Computed values

CdIn4P4S (#160), (11-20) surface, CdIn4P4S-terminated, with CdIn4P4S beneath by r²SCAN+rVV10 → calculated gap at face 0.93 eV
Cu2MgSiSe2S2 (#5), (001) surface, terminated by half a plane of Mg, with Se beneath by DFT (r2SCAN) → calculated gap at face 1.68 eV
cristobalite-type GeO2 (#92), (001) surface, O-terminated, with Ge beneath by DFT (r2SCAN) → calculated gap at face 2.73 eV
SnS (Cmcm), (001) surface, ending in half a plane of SnS over SnS by r²SCAN+rVV10 → calculated gap at face 0.85 eV
kyanite (Al2SiO5), (100) surface, terminated by O (out of AlO), with Al (out of AlO) and O beneath by DFT (r2SCAN) → calculated gap at face 5.29 eV
Y6IrO12 (#148), (0001) surface, terminated by 3 O, with 3 O and 3 Y beneath by DFT (r2SCAN) → calculated gap at face 0.81 eV
Mg2GaVN4 (#31), (010) surface, Mg2N2-terminated, with GaVN beneath by DFT (r2SCAN) → calculated gap at face 2.49 eV
SrMg2As2 (#164), (0001) surface, Mg-terminated, with As beneath by r²SCAN+rVV10 → calculated gap at face 1.70 eV
hexagonal perovskite Ba3Cr2WO9, (10-12) surface, terminated by half a plane of Ba, with BaO2 beneath by r²SCAN+U → calculated gap at face 1.46 eV
MgSnF6 (#148), (11-20) surface, terminated by half a plane of F, with half a plane of F and F beneath by DFT (r2SCAN) → calculated gap at face 4.41 eV
LaMoO4F (#12), (11-1) surface, O-terminated, with MoO and O beneath by DFT (r2SCAN) → calculated gap at face 3.44 eV
Er(OH)2Cl (#11), (001) surface, Cl-terminated, with H beneath by r²SCAN+rVV10 (remark: 4f levels left out) → calculated gap at face 5.25 eV
MgNiO2 (I41/amd), (100) surface, ending in MgNiO2 over MgNiO2 by r²SCAN+U → calculated gap at face 3.12 eV
Na2S2O7 (#2), (100) surface, O-terminated, with NaO beneath by DFT (r2SCAN) → calculated gap at face 5.83 eV
C6H6CdN10O2S (#2), (010) surface, H-terminated, with half a plane of H and O beneath by r²SCAN+rVV10 → calculated gap at face 3.29 eV
LaGaTeO6 (#163), (10-10) surface, terminated by Ga (out of GaTe), with half a plane of O, half a plane of O, Te (out of GaTe) and La2O4 beneath by DFT (r2SCAN) → calculated gap at face 3.55 eV
NaAlO2 (#33), (010) surface, O-terminated, with NaAl beneath by DFT (r2SCAN) → calculated gap at face 3.81 eV
Cu2InAlTe4 (#121), (001) surface, terminated by half a plane of Cu, with 2 Te beneath by r²SCAN+rVV10 → calculated gap at face 0.65 eV
BiCuOSe (#129), (102) surface, CuO-terminated, with Se beneath by DFT (r2SCAN) → calculated gap at face 0.16 eV